## a-InGaZnO4 (low density, 4.75 g/cc), O atom (bonded to 2 In and 2 Zn; 2.64 Å from the defect) at an O vacancy holding one H (charge +1; as H on metal; the missing O was bonded to 3 In; nearest metals In at 1.9 Å, In at 2.1 Å, In at 2.1 Å, Zn at 3.2 Å and Zn at 3.4 Å)
r²SCAN results
remark: not checked against measurements; a learned potential made the glass; without the cell's charged background, about 0.2 eV higher per unit of positive charge; with the core hole its sign may differ
initial-state O 1s binding-energy shift (relative to its element's mean in the defect-free film): -0.10 eV
initial-state O 1s binding-energy shift (relative to the same atom without the defect): 0.20 eV